1. orthorhombic Ta3W2Mo [Cmmm, no. 65], (100) biaxial strain, ε = +1%: r²SCAN longest W bond length in the first coordination shell 2.826 Å, out-of-plane strain ε_⊥ for the (100) orientation -1.298 %
2. monoclinic Ta6W [C2/m, no. 12], (010) biaxial strain, ε = +4.5%: r²SCAN longest W bond length in the first coordination shell 2.822 Å, out-of-plane strain ε_⊥ for the (010) orientation -4.827 %
3. TaWIr3Co3 [Amm2], at 5 GPa: r²SCAN longest W bond length in the first coordination shell 2.749 Å, relative volume variation -1.627 %
4. monoclinic W2Mo2NbCrC6 [Cm, no. 8], (001) biaxial strain, ε = -1.2%: r²SCAN longest W bond length in the first coordination shell 2.181 Å, out-of-plane strain ε_⊥ for the (001) orientation 0.839 %
5. orthorhombic WInO4 [Cmmm, no. 65], -1% strain applied along the [010] axis: r²SCAN longest W bond length in the first coordination shell 2.035 Å, avg. transverse strain ε_T 0.227 %
6. monoclinic V2W2Mo3 [C2/m, no. 12], (001) biaxial strain, ε = -0.75%: r²SCAN longest W bond length in the first coordination shell 2.736 Å, out-of-plane strain ε_⊥ for the (001) orientation 0.661 %
7. orthorhombic Ta2WVS8 [Imm2, no. 44]: r2SCAN+D3(BJ) longest W bond length in the first coordination shell 2.413 Å
8. monoclinic SnWO5 [C2, no. 5], +3% strain applied along the [010] axis: r²SCAN longest W bond length in the first coordination shell 2.117 Å, avg. transverse strain ε_T -0.825 %
9. orthorhombic Mo3WTe8 [Imm2, no. 44], -0.8% strain applied along the [100] axis: r2SCAN+rVV10 longest W bond length in the first coordination shell 2.726 Å, avg. transverse strain ε_T 0.168 %
10. orthorhombic Nb3Zr2W3 [Immm, no. 71]: r²SCAN longest W bond length in the first coordination shell 3.538 Å
11. orthorhombic MoWGe4 [Cmmm, no. 65], at 8 GPa: r²SCAN longest W bond length in the first coordination shell 2.728 Å, relative volume variation -3.898 %
12. orthorhombic W3CrB4 [Imm2, no. 44]: r²SCAN longest W bond length in the first coordination shell 2.526 Å
13. WO3 [Pbcn], +1.2% uniaxial strain along [001]: HSE06 longest W bond length in the first coordination shell 2.170 Å
14. monoclinic W2SeTe3 [Pm, no. 6], (001) biaxial strain, ε = +2.25%: r2SCAN+D3(BJ) longest W bond length in the first coordination shell 2.882 Å, out-of-plane strain ε_⊥ for the (001) orientation -2.940 %
15. Ta7W [Cmmm]: r²SCAN longest W bond length in the first coordination shell 2.805 Å
16. W3MoSe4Te4 [Pm], +1.5% biaxial strain in the (001) plane: r2SCAN+D3(BJ) longest W bond length in the first coordination shell 2.936 Å, out-of-plane strain ε_⊥ for the (001) orientation -1.566 %
17. orthorhombic WMoRuNi [Pmm2, no. 25], +1.6% strain applied along the [010] axis: r²SCAN longest W bond length in the first coordination shell 2.752 Å, avg. transverse strain ε_T -0.483 %
18. orthorhombic Ta6NbWC4N4 [Fmm2, no. 42]: r²SCAN longest W bond length in the first coordination shell 2.233 Å
19. orthorhombic WIr5 [Amm2, no. 38], (100) biaxial strain, ε = -1.2%: r²SCAN longest W bond length in the first coordination shell 2.736 Å, out-of-plane strain ε_⊥ for the (100) orientation 0.825 %
20. Zr2W2N3 [C2/m], -0.8% uniaxial strain along [100]: r²SCAN longest W bond length in the first coordination shell 2.162 Å, avg. transverse strain ε_T 0.223 %
21. monoclinic NbWCN [Pm, no. 6], (001) biaxial strain, ε = -0.5%: r²SCAN longest W bond length in the first coordination shell 2.103 Å, out-of-plane strain ε_⊥ for the (001) orientation 0.384 %
22. W3Mo2Ru3 [Pm], at 15 GPa: r²SCAN longest W bond length in the first coordination shell 3.373 Å, relative volume variation -4.451 %
23. orthorhombic WCu5 [Amm2, no. 38], (100) biaxial strain, ε = -1.5%: r²SCAN longest W bond length in the first coordination shell 2.654 Å, out-of-plane strain ε_⊥ for the (100) orientation 1.222 %
24. monoclinic W2Mo2S2Te5Se [Cm, no. 8], (001) biaxial strain, ε = +3%: HSE06+D3 longest W bond length in the first coordination shell 2.727 Å, out-of-plane strain ε_⊥ for the (001) orientation -2.049 %
25. W3MoS8 [Imm2], -2% biaxial strain in the (010) plane: r2SCAN+D3(BJ) longest W bond length in the first coordination shell 2.392 Å, out-of-plane strain ε_⊥ for the (010) orientation 0.762 %
26. monoclinic YWN3 [C2/c, no. 15], at 5 GPa: HSE06 longest W bond length in the first coordination shell 1.916 Å, relative volume variation -8.020 %
27. WNb2Ge2Si4 [C2/m], +3% uniaxial strain along [001]: r²SCAN longest W bond length in the first coordination shell 2.814 Å, avg. transverse strain ε_T -0.618 %
28. orthorhombic Nb2WMo4 [Fmm2, no. 42], +1.2% strain applied along the [010] axis: r²SCAN longest W bond length in the first coordination shell 3.246 Å, avg. transverse strain ε_T -0.399 %
29. orthorhombic WMn2B4 [Immm, no. 71], (010) biaxial strain, ε = +1.5%: GGA-PBEsol longest W bond length in the first coordination shell 2.447 Å, out-of-plane strain ε_⊥ for the (010) orientation -1.038 %
30. TaWCo6 [Pmm2], +1% biaxial strain in the (001) plane: GGA-PBEsol longest W bond length in the first coordination shell 2.571 Å, out-of-plane strain ε_⊥ for the (001) orientation -0.819 %
31. orthorhombic WPt2Co [Cmcm, no. 63], at 4 GPa: GGA-PBEsol longest W bond length in the first coordination shell 2.790 Å, relative volume variation -1.266 %
32. MnRh2WO8 [Cmmm], -3.6% biaxial strain in the (100) plane: r²SCAN longest W bond length in the first coordination shell 1.928 Å, out-of-plane strain ε_⊥ for the (100) orientation 1.705 %